- SnMgCSe (#38): SCAN (remark: doubtful: it includes the strain energy of another functional's geometry) energy relative to the I212121 order 30.86 meV/atom
- InAgTeSe (#7), P1 site ordering, fraction of unlike pairs = 50%: r2SCAN energy relative to the I212121 order 5.488 meV/atom